Formula, Method, r(Zr-Br) between the central atom and the ligand [angstrom], IAO charge on the central Zr [e], QTAIM atomic charge q(Zr) at the central atom [e]
gaseous ZrBr3, PBE0-D3(BJ), 2.473, 0.97, 1.81